Simulation summary

orthorhombic InGaNAs (Pmc21), O on the N site, site fraction 1/8
functional: HSE06
calculated widest band gap in the vicinity of the Fermi level: 0.215 eV
calculated energy of the lowest unoccupied state relative to the highest occupied state: 0.000 eV

Y5ScN6 (C2/m), (010) surface, 15.3 Å film
functional: r2SCAN
conduction band minimum below the vacuum level: 2.17 eV

Hf4FePt (P4/mcc), (101) surface, 6.3 Å film
functional: PBEsol
WF: 3.94 eV

tetragonal TiNi4Cu3 (1 0 0) (I4/mmm), d_slab = 7.3 Å
functional: PBEsol
DOS within ~0.2 eV of E_F: 0.588 states/eV per atom

α-quartz SiO2 (P3221), Pb substituting for Si, 1 in 9
functional: PBEsol
ΔE_sub: 7.50 eV

tetragonal Cu2CrS4 (I-42m), nanosheet, 1 monolayer
functional: r²SCAN+rVV10
conduction band minimum below the vacuum level: 5.11 eV

D022 TiAl3 (I4/mmm), Mo substituting for Al (site 2 of 2), 1 in 27
functional: r2SCAN
lattice parameter a: 3.847 Å
lattice constant c: 8.482 Å
avg. dopant–NN distance (12 neighbors): 2.785 Å
relative variation of the volume per atom: 0.261 %

SrThBr6 (Pmma), sheet, 1 layer
functional: PET-OMat-S+D3(BJ) (machine-learned potential)
energy of cleavage: 0.23 J m-2

orthorhombic PbZn3SSe3 (Pmm2)
functional: PET-OMAD-S (machine-learned potential)
ω_max(Γ) of the simulation cell: 284.6 cm⁻¹

trigonal SrBi2O6 (P-31m), Ru on the Bi site, Ru doping level: 6.25%
functional: r2SCAN
total spin magnetic moment of the cell: 3 Bohr magnetons
max. atomic spin moment m_s: 1.673 Bohr magnetons

Mn3Pt (Pm-3m), Ru substituting for Mn, 8.33% Ru
functional: r2SCAN
remark: doubtful: the cells may be in different spin or electronic states, so their differences needn't come from the stated change
total spin magnetic moment of the cell: 36.04 Bohr magnetons

monoclinic V3Si5Ge (C2)
functional: PET-OMat-S (machine-learned potential)
ΔH_f: -0.41 eV per atom